First-principles data

We ran HSE06@PBE on the (11-20) facet of ordered Hg0.5Zn0.5S (space group R3m) (7.9-Å-thick slab) and found that its computed energy band gap is 2.38 eV.